DFT results

InPd4Sb3 in Imm2, (100) surface, 8.1 Å film
functional: r2SCAN meta-GGA
work function: 4.63 eV

CoNb₄Ru₅ in C2/m
functional: DFT (PBEsol)
formation energy: -0.20 eV/atom

HfMgPd₂ in P6₃/mmc, Au-on-Pd substitution (AuPd), 1 in 16
functional: optB86b-vdW
remark: doubtful: it includes the strain energy of another functional's geometry
substitution energy: 0.23 eV

AlMo₄Nb₅(110) surface in P4/mmm, 9.1 Å film
functional: HSE06 hybrid DFT
work function: 4.66 eV

NiPZr₄(101) surface in P4/mcc, 6.1 Å film
functional: r2SCAN meta-GGA
density of states within about 0.2 eV of the Fermi level: 1.026 states/eV per atom

AlGaMg₄Pd₂(112̄0) surface in P6̄m2, 10.9 Å film
functional: HSE06 hybrid DFT
work function: 4.23 eV

BiHfMg in I4/mmm, Mo-on-Hf substitution (MoHf), 1 in 10
functional: DFT-LDA
density of states within about 0.4 eV of the Fermi level: 0.452 states/eV per atom

AlAu₃In(001) surface in P2₁/m, 16.1 Å film
functional: r2SCAN meta-GGA
density of states within about 0.2 eV of the Fermi level: 0.284 states/eV per atom